{"compound": "baddeleyite-type hafnia", "system": "O vacancy neighboring a H interstitial defect, on the O site with 3 Hf neighbours at a mean 2.08 Å, net spin 0 μB at charge +1 and 1 μB at charge 0", "method": "HISS", "remark": "one charge is never the lowest (negative U); this method missed its lab check", "trap level Et − Ev (+1/0) [eV]": 6.03, "trap depth Ec − Et (+1/0) [eV]": 0.55}
{"compound": "cubic ordered Ga0.75Al0.25P", "space_group": "P-43m", "system": "Sr dopant on an Al site, an ordered alloy", "method": "G0W0 from r2SCAN + r2SCAN relaxation energies", "remark": "not converged with the cell's size; not checked against measurements", "trap level Et − Ev (0/−1) [eV]": 0.72}
{"compound": "monoclinic YAl3N4", "space_group": "Cm", "system": "Rh dopant on an Al site, an ordered alloy, on the 2a site with 4 N neighbours at a mean 1.95 Å", "method": "r2SCAN with HSE06 band edges", "remark": "less sure for a partly filled d or f shell; the host's gap may be too narrow", "trap level Et − Ev (−1/−2) [eV]": 3.10, "trap depth Ec − Et (−1/−2) [eV]": 0.61}
{"compound": "β-silicon nitride", "system": "C dopant on a N site neighboring a N vacancy, on the N site with 3 Si neighbours at a mean 1.74 Å and the N site with 3 Si neighbours at a mean 1.74 Å, net spin 0 μB at charge -2 and 1 μB at charge -3", "method": "HSE06", "remark": "the pair isn't bound at some charges", "trap level Et − Ev (−2/−3) [eV]": 5.60, "trap depth Ec − Et (−2/−3) [eV]": 0.17}
{"compound": "cubic ordered Mg0.75Cd0.25Te", "space_group": "P-43m", "system": "Si dopant on a Te site, an ordered alloy", "method": "HSE06", "remark": "spin-orbit coupling matters here, and is left out; a charge may not be stable; the host's gap may be too narrow", "trap level Et − Ev (+4/+2) [eV]": 0.28, "trap depth Ec − Et (+4/+2) [eV]": 2.47}
{"compound": "C-type yttria", "system": "Sb dopant on an Y site, in its lowest form at each charge", "method": "DD-r2SCAN", "remark": "its two charges lie on unlike sites or axes; not checked against measurements", "trap level Et − Ev (0/−2) [eV]": 5.23, "pressure coefficient of ε(0/-2) − EV [meV/GPa]": 38, "shift per unit pressure of the (0/-2) trap depth measured from the conduction band edge, EC − ET [meV/GPa]": -9}
{"compound": "chlorine adatom on a single layer of BiOCl in vacuum, with no substrate", "method": "HSE06", "remark": "the defect holds the carrier little better than the perfect sheet does; the carrier is lower when delocalised; such values missed their lab check", "trap level Et − Ev (−1/−2) [eV]": 4.23, "trap depth Ec − Et (−1/−2) [eV]": -0.46, "absolute (-1/-2) transition level (vacuum level = 0) [eV]": -3.95}
{"compound": "luzonite Ga3AlAs4", "space_group": "P-43m", "system": "Sb on Ga's site, an ordered alloy", "method": "r2SCAN with HSE06 band edges", "trap level Et − Ev (+2/+1) [eV]": 0.70, "trap depth Ec − Et (+2/+1) [eV]": 0.97, "trap level Et − Ev (+1/0) [eV]": 1.13, "trap depth Ec − Et (+1/0) [eV]": 0.54}
{"compound": "zircon-type ZrSiO4", "system": "Ag interstitial defect", "method": "DD-RSH-CAM", "remark": "a lower state may be missing; the carriers may be the host's own; less sure for a partly filled d or f shell; this method missed its lab check", "trap level Et − Ev (+3/+2) [eV]": 0.91, "trap depth Ec − Et (+3/+2) [eV]": 7.09, "trap level Et − Ev (+2/+1) [eV]": 2.14, "trap depth Ec − Et (+2/+1) [eV]": 5.86}
{"compound": "4H-silicon carbide", "system": "N dopant on a C site neighboring an O dopant on a C site, on the hexagonal site of C and the hexagonal site of C, net spin 0 μB at charge +3 and 1 μB at charge +2", "method": "HISS", "remark": "the pair isn't bound at some charges; this method missed its lab check", "trap level Et − Ev (+3/+2) [eV]": 1.94, "trap depth Ec − Et (+3/+2) [eV]": 1.74}
{"compound": "triclinic ordered GeSe0.75S0.25", "space_group": "P-1", "system": "H dopant on a Se site, an ordered alloy, on the 2i site with 3 Ge neighbours at a mean 2.57 Å", "method": "r2SCAN+rVV10 with HSE06 band edges", "remark": "this method missed its lab check", "trap level Et − Ev (+1/−1) [eV]": 0.56, "trap depth Ec − Et (+1/−1) [eV]": 0.90}
{"compound": "hexagonal lanthana", "space_group": "P-3m1", "system": "Cr dopant on a La site, net spin 1 μB at charge +4 and 0 μB at charge +3", "method": "DD-r2SCAN", "remark": "an unsure charge correction; the host itself traps this carrier about as well", "trap level Et − Ev (+4/+3) [eV]": 0.87, "trap depth Ec − Et (+4/+3) [eV]": 5.16}